Simulation summary

formula  case  functional  remark  O vacancy filling energy relative to ½F2 (q = 0 empty, q = +1 filled, EF at the CBM, negative if exothermic) [eV]  O vacancy filling energy relative to ½F2 (q = +2 empty, q = +1 filled, EF at the CBM, negative if exothermic) [eV]
F on O's site in amorphous InGaZnO4 of low density (5.24 g/cm³)  at an O site originally bonded to Zn at 1.86 Å, Zn at 1.89 Å, In at 2.05 Å  HSE06 (relaxed in HSE06)  a learned potential made the glass; not checked against measurements; one site in one model  -4.09  -4.70